At the rev-vdW-DF2 level, CH3C(C)CHC(CH3)CH2O on the (0001) surface of ruthenium shows a shortest C–Ru bond length between adsorbate and surface of 2.00 Å, a shortest O–Ru bond length between adsorbate and surface of 2.10 Å, a d_max(C-C) within the adsorbate of 1.53 Å and a C–O bond length in the adsorbate of 1.43 Å.